CaSrHf2O6 (space group P4/mmm) (at a pressure of 12 GPa) was studied in LDA, where its computed electronic band gap equals 3.79 eV.